{"compound": "amorphous-phase Ga2O3", "system": "O atom (bonded to 3 Ga; 3.39 Å from the defect) at interstitial H (charge -1; as H on metal; nearest metals Ga at 1.6 Å, Ga at 1.8 Å, Ga at 2.8 Å, Ga at 2.9 Å and Ga at 3.0 Å)", "method": "r2SCAN", "remark": "such values missed their lab check; a learned potential made the glass; usually not the lowest form at this charge", "quadrupole coupling C_Q of ¹⁷O [MHz]": 5.16, "field-gradient asymmetry η": 0.58}
{"compound": "amorphous In-Zn oxide (In:Zn = 2:1)", "system": "O atom (bonded to 4 In; 3.62 Å from the defect) at an O vacancy holding one H (charge -1; as H on metal; the missing O was bonded to 3 In; nearest metals In at 1.7 Å, In at 1.9 Å, In at 2.2 Å, In at 3.3 Å and In at 3.7 Å)", "method": "HSE06 on r2SCAN geometries", "remark": "such values missed their lab check; a learned potential made the glass; it may ionize in a larger cell; metals trap two of the electrons, and in HSE06 such forms are almost never as stable as charge +1", "quadrupole coupling C_Q of ¹⁷O [MHz]": 2.20}
{"compound": "amorphous In-Ga-Zn-O (In:Ga:Zn = 2:1:2)", "system": "O atom (neighbours Ga at 1.83 Å (which has 4 O), Zn at 1.93 Å (5 O), In at 2.27 Å (6 O); H at 2.24 Å; 2.24 Å from the defect) at an O vacancy with one H 2.9 Å away (charge -1; as H on metal; the missing O was bonded to 2 Ga and 1 Zn; the metals nearest to the vacant site are In at 2.1 Å, In at 2.1 Å, Zn at 2.2 Å, Zn at 3.3 Å and Ga at 3.4 Å)", "method": "LAK on r2SCAN geometries", "remark": "such values missed their lab check; a learned potential made the glass; it may ionize in a larger cell; metals trap two of the electrons, and in HSE06 such forms are almost never as stable as charge +1; includes a lasting rearrangement of the glass", "quadrupole coupling C_Q of ¹⁷O [MHz]": 4.81, "field-gradient asymmetry η": 0.14}
{"compound": "non-crystalline In-Zn oxide of metal composition In:Zn = 5:1", "system": "O atom (bonded to 3 In and 1 Zn; 3.36 Å from the defect) at interstitial H (charge +1; as a hydroxyl; nearest metals In at 2.5 Å, In at 2.6 Å, In at 2.7 Å, In at 2.8 Å and Zn at 2.9 Å)", "method": "LAK on r2SCAN geometries", "remark": "such values missed their lab check; a learned potential made the glass", "quadrupole coupling C_Q of ¹⁷O [MHz]": 3.61}
{"compound": "amorphous In-Ga-Zn oxide (In:Ga:Zn = 3:1:1)", "system": "O atom (bonded to 3 In and 1 Zn; 3.50 Å from the defect) at interstitial H (charge +1; as a hydroxyl; nearest metals In at 2.6 Å, In at 2.6 Å, In at 2.6 Å, Ga at 2.7 Å and In at 2.8 Å)", "method": "HSE06 on r2SCAN geometries", "remark": "such values missed their lab check; a learned potential made the glass; includes a lasting rearrangement of the glass", "quadrupole coupling C_Q of ¹⁷O [MHz]": 2.43}
{"compound": "amorphous In-Ga-Zn-O (In:Ga:Zn = 5:1:6)", "system": "O atom (of a hydroxyl; neighbours In at 2.26 Å (which has 6 O), In at 2.37 Å (6 O), In at 2.39 Å (5 O); H at 0.973 Å; 0.97 Å from the defect) at interstitial H (charge -1; as a hydroxyl; nearest metals Zn at 2.6 Å, In at 2.7 Å, Ga at 2.8 Å, In at 2.9 Å and In at 2.9 Å)", "method": "HSE06 on r2SCAN geometries", "remark": "such values missed their lab check; a learned potential made the glass; it may ionize in a larger cell; metals trap two of the electrons, and in HSE06 such forms are almost never as stable as charge +1", "quadrupole coupling C_Q of ¹⁷O [MHz]": -5.56, "field-gradient asymmetry η": 0.42}
{"compound": "non-crystalline Ga-Zn oxide of metal composition Ga:Zn = 2:1", "system": "O atom (bonded to 2 Ga and 1 Zn at 1.83 to 1.95 Å), defect-free, quenched sample 3", "method": "LAK on r2SCAN geometries", "remark": "such values missed their lab check; a learned potential made the glass", "quadrupole coupling C_Q of ¹⁷O [MHz]": 5.08}
{"compound": "amorphous In-Ga-Zn-O (In:Ga:Zn = 1:4:1)", "system": "O atom (neighbours Ga at 1.84 Å (which has 4 O), Ga at 1.97 Å (3 O), In at 2.14 Å (6 O); 2.52 Å from the defect) at an O vacancy with one H 2.6 Å away (charge -1; as H on metal; the missing O was bonded to 1 In and 2 Ga; the metals nearest to the vacant site are Ga at 1.4 Å, In at 1.9 Å, Ga at 2.1 Å, Zn at 3.1 Å and Ga at 3.4 Å)", "method": "r2SCAN", "remark": "such values missed their lab check; a learned potential made the glass; metals trap two of the electrons, and in HSE06 such forms are almost never as stable as charge +1", "quadrupole coupling C_Q of ¹⁷O [MHz]": 5.58, "field-gradient asymmetry η": 0.27}
{"compound": "amorphous In-Ga-Zn-O (In:Ga:Zn = 2:3:1)", "system": "O atom (bonded to 2 In, 1 Ga and 1 Zn at 1.93 to 2.21 Å), defect-free, quenched sample 5", "method": "LAK on r2SCAN geometries", "remark": "such values missed their lab check; a learned potential made the glass", "quadrupole coupling C_Q of ¹⁷O [MHz]": -2.04}
{"compound": "amorphous In-Zn oxide (In:Zn = 1:2)", "system": "O atom (neighbours Zn at 1.99 Å (which has 3 O), Zn at 2.01 Å (4 O), In at 2.14 Å (5 O), In at 2.19 Å (6 O); 3.48 Å from the defect) at an O vacancy (charge +2; the missing O was bonded to 2 In and 1 Zn; nearest metals In at 2.1 Å, Zn at 2.2 Å, In at 2.3 Å, Zn at 2.6 Å and Zn at 3.2 Å)", "method": "r2SCAN", "remark": "such values missed their lab check; a learned potential made the glass", "quadrupole coupling C_Q of ¹⁷O [MHz]": -3.19, "field-gradient asymmetry η": 0.80}
{"compound": "amorphous In-Ga-Zn oxide (In:Ga:Zn = 4:1:1)", "system": "O atom (bonded to 2 In and 1 Ga; 2.97 Å from the defect) at interstitial H (charge +1; as a hydroxyl; nearest metals In at 2.7 Å, Zn at 2.7 Å, Zn at 2.8 Å, In at 2.8 Å and In at 2.9 Å)", "method": "LAK on r2SCAN geometries", "remark": "such values missed their lab check; a learned potential made the glass", "quadrupole coupling C_Q of ¹⁷O [MHz]": 4.57}
{"compound": "amorphous InGaZnO4 of low density (4.75 g/cm³)", "system": "O atom (bonded to 2 In and 1 Ga; to 2 In, 1 Ga and 1 Zn without the defect; 3.18 Å from the defect) at an O vacancy holding two H (charge 0; as two H on metals; the missing O was bonded to 1 In and 3 Zn; nearest metals Zn at 1.8 Å, In at 1.9 Å, Zn at 2.0 Å, Zn at 3.2 Å and Zn at 3.2 Å)", "method": "HSE06 on r2SCAN geometries", "remark": "such values missed their lab check; a learned potential made the glass; includes a lasting rearrangement of the glass", "quadrupole coupling C_Q of ¹⁷O [MHz]": 5.19}
{"compound": "amorphous In-Ga-Zn-O (In:Ga:Zn = 2:1:3)", "system": "O atom (bonded to 1 In and 3 Zn; 2.63 Å from the defect) at an O vacancy holding two H (charge 0; as two H on metals; the missing O was bonded to 3 In and 1 Zn; nearest metals In at 2.0 Å, In at 2.1 Å, Zn at 2.5 Å, In at 2.6 Å and Zn at 3.2 Å)", "method": "HSE06 on r2SCAN geometries", "remark": "such values missed their lab check; a learned potential made the glass", "quadrupole coupling C_Q of ¹⁷O [MHz]": 2.21}
{"compound": "non-crystalline Ga-Zn oxide of metal composition Ga:Zn = 1:2", "system": "O atom (bonded to 2 Ga and 1 Zn at 1.86 to 1.97 Å), defect-free, quenched sample 5", "method": "LAK on r2SCAN geometries", "remark": "such values missed their lab check; a learned potential made the glass", "quadrupole coupling C_Q of ¹⁷O [MHz]": 4.52}
{"compound": "non-crystalline Ga-Zn oxide of metal composition Ga:Zn = 5:1", "system": "O atom (bonded to 3 Ga at 1.84 to 1.92 Å), defect-free, quenched sample 4", "method": "r2SCAN with semicore states", "remark": "such values missed their lab check; a learned potential made the glass", "quadrupole coupling C_Q of ¹⁷O [MHz]": 6.28}
{"compound": "amorphous In-Ga-Zn-O (In:Ga:Zn = 1:2:1)", "system": "O atom (bonded to 3 Ga; 3.62 Å from the defect) at an O vacancy holding one H (charge +1; as H on metal; the missing O was bonded to 1 In, 1 Ga and 1 Zn; nearest metals Ga at 1.8 Å, Zn at 2.3 Å, In at 2.6 Å, Ga at 3.2 Å and Zn at 3.3 Å)", "method": "HSE06 on r2SCAN geometries", "remark": "such values missed their lab check; a learned potential made the glass", "quadrupole coupling C_Q of ¹⁷O [MHz]": 5.22}
{"compound": "amorphous In-Ga-Zn oxide (In:Ga:Zn = 3:1:2)", "system": "O atom (bonded to 2 In and 1 Zn; 2.72 Å from the defect) at an O vacancy holding two H (charge 0; as two H on metals; the missing O was bonded to 2 In, 1 Ga and 1 Zn; nearest metals In at 2.0 Å, In at 2.2 Å, Ga at 2.3 Å, Zn at 2.8 Å and Ga at 3.3 Å)", "method": "r2SCAN", "remark": "such values missed their lab check; a learned potential made the glass; includes a lasting rearrangement of the glass", "quadrupole coupling C_Q of ¹⁷O [MHz]": 4.74, "field-gradient asymmetry η": 0.57}
{"compound": "non-crystalline In-Zn oxide of metal composition In:Zn = 1:5", "system": "O atom (bonded to 4 Zn; 3.93 Å from the defect) at interstitial H (charge +1; as a hydroxyl; nearest metals Zn at 2.4 Å, Zn at 2.4 Å, Zn at 2.6 Å, Zn at 2.6 Å and In at 2.7 Å)", "method": "HSE06 on r2SCAN geometries", "remark": "such values missed their lab check; a learned potential made the glass", "quadrupole coupling C_Q of ¹⁷O [MHz]": 2.86}
{"compound": "amorphous-phase In2O3", "system": "O atom (bonded to 4 In at 2.09 to 2.21 Å), defect-free, quenched sample 5", "method": "r2SCAN with semicore states", "remark": "such values missed their lab check; a learned potential made the glass", "quadrupole coupling C_Q of ¹⁷O [MHz]": 1.64}
{"compound": "non-crystalline In-Ga oxide of metal composition In:Ga = 1:5", "system": "O atom (of a hydroxyl; neighbours Ga at 1.83 Å (which has 4 O); H at 0.983 Å; 0.98 Å from the defect) at interstitial H (charge -1; as a hydroxyl; nearest metals Ga at 2.3 Å, Ga at 2.5 Å, Ga at 2.6 Å, Ga at 2.7 Å and Ga at 2.7 Å)", "method": "r2SCAN", "remark": "such values missed their lab check; a learned potential made the glass; metals trap two of the electrons, and in HSE06 such forms are almost never as stable as charge +1; includes a lasting rearrangement of the glass; the sign means little, as η is near 1", "quadrupole coupling C_Q of ¹⁷O [MHz]": 5.67, "field-gradient asymmetry η": 0.97}
{"compound": "amorphous In-Ga-Zn oxide (In:Ga:Zn = 3:2:1)", "system": "O atom (bonded to 2 In and 1 Ga; to 3 In and 1 Ga without the defect; 2.73 Å from the defect) at an O vacancy holding two H (charge 0; as two H on metals; the missing O was bonded to 3 In and 1 Ga; nearest metals In at 2.1 Å, Ga at 2.2 Å, In at 2.4 Å, In at 2.4 Å and Ga at 3.7 Å)", "method": "r2SCAN", "remark": "such values missed their lab check; a learned potential made the glass", "quadrupole coupling C_Q of ¹⁷O [MHz]": 4.22, "field-gradient asymmetry η": 0.37}
{"compound": "non-crystalline In-Ga oxide of metal composition In:Ga = 1:2", "system": "O atom (bonded to 2 In and 1 Ga; 3.47 Å from the defect) at an O vacancy (charge 0; the missing O was bonded to 2 Ga; nearest metals Ga at 1.6 Å, Ga at 1.7 Å, Ga at 2.6 Å, In at 3.3 Å and In at 3.5 Å)", "method": "r2SCAN", "remark": "such values missed their lab check; a learned potential made the glass", "quadrupole coupling C_Q of ¹⁷O [MHz]": 5.79, "field-gradient asymmetry η": 0.41}
{"compound": "non-crystalline Ga-Zn oxide of metal composition Ga:Zn = 1:1", "system": "O atom (bonded to 3 Ga; 3.00 Å from the defect) at an O vacancy (charge 0; the missing O was bonded to 2 Ga and 1 Zn; nearest metals Ga at 1.5 Å, Ga at 1.6 Å, Zn at 2.3 Å, Zn at 3.3 Å and Ga at 3.6 Å)", "method": "r2SCAN", "remark": "such values missed their lab check; a learned potential made the glass", "quadrupole coupling C_Q of ¹⁷O [MHz]": 5.88, "field-gradient asymmetry η": 0.37}
{"compound": "non-crystalline In-Zn oxide of metal composition In:Zn = 1:3", "system": "O atom (neighbours Zn at 1.89 Å (which has 3 O), Zn at 2.07 Å (4 O), In at 2.17 Å (6 O), In at 2.26 Å (5 O); 2.56 Å from the defect) at an O vacancy (charge +2; the missing O was bonded to 1 In and 3 Zn; nearest metals Zn at 2.2 Å, Zn at 2.2 Å, In at 2.6 Å, Zn at 2.6 Å and Zn at 3.5 Å)", "method": "r2SCAN", "remark": "such values missed their lab check; a learned potential made the glass", "quadrupole coupling C_Q of ¹⁷O [MHz]": -3.25, "field-gradient asymmetry η": 0.45}
{"compound": "non-crystalline In-Ga oxide of metal composition In:Ga = 3:1", "system": "O atom (neighbours In at 2.05 Å (which has 4 O), In at 2.11 Å (6 O), In at 2.13 Å (4 O); 2.97 Å from the defect) at an O vacancy with one H 3.7 Å away (charge -1; as H on metal; the missing O was bonded to 2 In and 1 Ga; the metals nearest to the vacant site are In at 2.0 Å, In at 2.0 Å, In at 3.4 Å, In at 3.4 Å and In at 3.5 Å)", "method": "LAK on r2SCAN geometries", "remark": "such values missed their lab check; a learned potential made the glass; metals trap two of the electrons, and in HSE06 such forms are almost never as stable as charge +1", "quadrupole coupling C_Q of ¹⁷O [MHz]": 4.79, "field-gradient asymmetry η": 0.35}
{"compound": "amorphous In-Ga-Zn-O (In:Ga:Zn = 1:1:2)", "system": "O atom (bonded to 2 In and 1 Ga; 2.66 Å from the defect) at an O vacancy holding two H (charge +2; as one H on metal and a hydroxyl; the missing O was bonded to 2 In and 2 Zn; nearest metals Zn at 1.9 Å, In at 2.2 Å, In at 2.5 Å, Zn at 2.6 Å and Ga at 3.3 Å)", "method": "HSE06 on r2SCAN geometries", "remark": "such values missed their lab check; a learned potential made the glass", "quadrupole coupling C_Q of ¹⁷O [MHz]": 5.21}
{"compound": "amorphous In-Ga oxide (In:Ga = 2:1)", "system": "O atom (bonded to 4 In; 3.86 Å from the defect) at an O vacancy (charge 0; the missing O was bonded to 2 In and 1 Ga; nearest metals In at 1.9 Å, In at 2.1 Å, Ga at 2.2 Å, In at 3.6 Å and In at 3.6 Å)", "method": "LAK on r2SCAN geometries", "remark": "such values missed their lab check; a learned potential made the glass; it may ionize in a larger cell; the sign means little, as η is near 1", "quadrupole coupling C_Q of ¹⁷O [MHz]": 1.62}
{"compound": "amorphous In-Ga-Zn-O (In:Ga:Zn = 10:1:1)", "system": "O atom (bonded to 2 In and 1 Zn; 3.41 Å from the defect) at interstitial H (charge -1; as H on metal; nearest metals In at 1.8 Å, In at 2.6 Å, In at 2.9 Å, In at 3.0 Å and In at 3.1 Å)", "method": "r2SCAN", "remark": "such values missed their lab check; a learned potential made the glass; the structure isn't a minimum in HSE06; usually not the lowest form at this charge", "quadrupole coupling C_Q of ¹⁷O [MHz]": -3.14, "field-gradient asymmetry η": 0.88}
{"compound": "amorphous In-Ga-Zn-O (In:Ga:Zn = 1:3:6)", "system": "O atom (bonded to 4 Zn; 2.94 Å from the defect) at interstitial H (charge -1; as H on metal; nearest metals Zn at 1.7 Å, Zn at 1.7 Å, Ga at 2.9 Å, Zn at 3.1 Å and Ga at 3.4 Å)", "method": "HSE06 on r2SCAN geometries", "remark": "such values missed their lab check; a learned potential made the glass; usually not the lowest form at this charge", "quadrupole coupling C_Q of ¹⁷O [MHz]": -2.15}
{"compound": "amorphous In-Ga-Zn oxide (In:Ga:Zn = 1:1:4)", "system": "O atom (bonded to 1 In and 3 Zn; 2.73 Å from the defect) at interstitial H (charge -1; as H on metal; nearest metals Zn at 1.6 Å, Zn at 1.8 Å, Zn at 2.7 Å, Zn at 3.0 Å and Ga at 3.1 Å)", "method": "LAK on r2SCAN geometries", "remark": "such values missed their lab check; a learned potential made the glass; usually not the lowest form at this charge", "quadrupole coupling C_Q of ¹⁷O [MHz]": 2.52}
{"compound": "amorphous In-Ga-Zn-O (In:Ga:Zn = 1:3:2)", "system": "O atom (bonded to 1 In and 2 Ga; 3.65 Å from the defect) at an O vacancy with one H 3.6 Å away (charge -1; as H on metal; the missing O was bonded to 1 Ga and 3 Zn; the metals nearest to the vacant site are Zn at 1.2 Å, Ga at 1.6 Å, Zn at 2.4 Å, Ga at 3.0 Å and Ga at 3.5 Å)", "method": "HSE06 on r2SCAN geometries", "remark": "such values missed their lab check; a learned potential made the glass; metals trap two of the electrons, and in HSE06 such forms are almost never as stable as charge +1", "quadrupole coupling C_Q of ¹⁷O [MHz]": 5.87}
{"compound": "amorphous In-Ga oxide (In:Ga = 1:1)", "system": "O atom (bonded to 4 In; 3.07 Å from the defect) at an O vacancy (charge +2; the missing O was bonded to 2 In and 1 Ga; nearest metals In at 2.3 Å, In at 2.4 Å, Ga at 3.3 Å, In at 3.4 Å and In at 3.6 Å)", "method": "r2SCAN", "remark": "such values missed their lab check; a learned potential made the glass", "quadrupole coupling C_Q of ¹⁷O [MHz]": -1.75, "field-gradient asymmetry η": 0.85}